Compound, Symmetry, Functional, Remark, AuCoO2–NaCoO2 mixing energy (P63/mmc endmembers as reference) [meV per atom]
Na3AuCo4O8, Imm2, GGA-PBEsol, doubtful: the cell and its end members may not have kept one structure, 46.50